BaGa2Te4 (space group P4/nbm)
functional: r2SCAN+rVV10
square root of the per-axis mean-square displacement (MSD) of Ba at 0 K: 0.044 Å
square root of the per-axis mean-square displacement (MSD) of Ga at 0 K: 0.046 Å
square root of the per-axis mean-square displacement (MSD) of Te at 0 K: 0.042 Å

Ca2Sb2O7 (space group Imma)
functional: DFT-r2SCAN
square root of the per-axis mean-square displacement (MSD) of Ca at 0 K: 0.052 Å
square root of the per-axis mean-square displacement (MSD) of Sb at 0 K: 0.028 Å
square root of the per-axis mean-square displacement (MSD) of O at 0 K: 0.056 Å

CdPtCl6 (space group P-31c)
functional: r2SCAN+rVV10
square root of the per-axis mean-square displacement (MSD) of Cd at 0 K: 0.047 Å
square root of the per-axis mean-square displacement (MSD) of Pt at 0 K: 0.035 Å
square root of the per-axis mean-square displacement (MSD) of Cl at 0 K: 0.060 Å

MnPO3F·2H2O (space group P-1)
functional: r2SCAN+U+rVV10
square root of the per-axis mean-square displacement (MSD) of Mn at 0 K: 0.047 Å
square root of the per-axis mean-square displacement (MSD) of H at 0 K: 0.149 Å
square root of the per-axis mean-square displacement (MSD) of P at 0 K: 0.045 Å
square root of the per-axis mean-square displacement (MSD) of O at 0 K: 0.067 Å
square root of the per-axis mean-square displacement (MSD) of F at 0 K: 0.069 Å